Computed values

Crystal	Space group	Case	Method	Remark	Migration barrier within the (0 0 1) plane [eV]
tetragonal tin oxide (SnO)	#129	Wᵢ migration, tetragonal, q = +3, unpaired electrons: 1	r²SCAN	r2SCAN's barrier changed by +0.41 eV from the smaller supercell to the larger, so it may not be converged in the cell's size	2.25